Calculated properties

At the PBEsol on HSE06 geometries level, Ca replacing Ga next to Fe replacing Ga in wurtzite GaN (charge state -1, total spin 5/2, point group approx. Cs) shows an integrated spin density summed over all Ca sites of 0.02 electrons, an integrated spin density summed over all Fe sites of 3.77 electrons, an integrated spin density summed over all Ga sites of 0.18 electrons and an integrated spin density summed over all N sites of 1.03 electrons.

At the PBEsol on HSE06 geometries level, Ca replacing Zr in m-ZrO$_{2}$ (-1 charge state, S = 1/2, symmetry close to C1) (remark: this charge is never the stable one) shows an integrated spin density summed over all Ca sites of 0.00 electrons, an integrated spin density summed over all O sites of 1.05 electrons and an integrated spin density summed over all Zr sites of -0.04 electrons.